* In₂GeSTe₂ (I4mm, #107), (110) slab, thickness t = 8.9 Å: GGA-PBEsol (remark: doubtful: the cell's symmetry or starting geometry may have kept it from a lower structure) specific surface energy 0.22 J/m^2
* TiTa2Nb2 (C2/m), (110) surface, 8.7 Å film: HISS (remark: doubtful: it includes the strain energy of another functional's geometry) specific surface energy 2.70 J/m^2